First-principles data

r²SCAN on HSE06 geometries predicts that Al on Hf's site next to F on O's site in monoclinic HfO2 (P21/c) (charge +1, spin 1/2, on the O site with 3 Hf at a mean 2.08 Å, about C1 symmetry, nucleus: F with 2 Hf at 2.21 Å and 1 Al at 2.35 Å, part of the defect, 2.63 Å from the atom with the most spin) (remark: a lower, rearranged state exists; in a test radical the isotropic part was over 25% off the all-electron value) has a ¹⁹F isotropic hfc constant of -0.80 MHz and an anisotropic hf coupling A_aniso of ¹⁹F (A∥ = A_iso + 2A_aniso) of 9.66 MHz.
PBEsol on HSE06 geometries predicts that the Va_Si–F_i complex in 4H-silicon carbide (P63mc, no. 186) (4H polytype, charge 0, spin 3/2, on the hexagonal site of Si, about Cs symmetry, nucleus: F with 1 C at 1.44 Å, part of the defect, 2.45 Å from the atom with the most spin) (remark: a state with opposed spins is lower; not HSE06's ground state; in a test radical the isotropic part was over 25% off the all-electron value) has a ¹⁹F isotropic hfc constant of 351 MHz and an anisotropic hf coupling A_aniso of ¹⁹F (A∥ = A_iso + 2A_aniso) of -21.6 MHz.
HSE06 gives the F_O–Va_Si complex in alpha-quartz silica (P3221, no. 154) (charge -2, spin 1/2, about C1 symmetry, nucleus: F with 1 Si at 1.57 Å, part of the defect, 2.68 Å from the atom with the most spin) (remark: HSE06, which gave the structure, may spread the hole too far; in a test radical the isotropic part was over 25% off the all-electron value) a ¹⁹F isotropic hfc constant of -12.1 MHz and an anisotropic hf coupling A_aniso of ¹⁹F (A∥ = A_iso + 2A_aniso) of 2.36 MHz.